With r²SCAN, we obtain for ScTa2Al4 in I4/mmm an energy of formation of -0.39 eV/atom.
With r2SCANh, we obtain for Hg$_{6}$Cu$_{16}$BiTlGe$_{8}$S$_{32}$ in Cm (spin-unpolarized) an energy of formation of -0.40 eV/atom.
With r²SCAN, we obtain for AlSc in Cmcm an energy of formation of -0.44 eV/atom.
Calculations on Nb$_{2}$SmN$_{4}$ in Cmcm with r²SCAN yield an energy of formation of -1.42 eV/atom.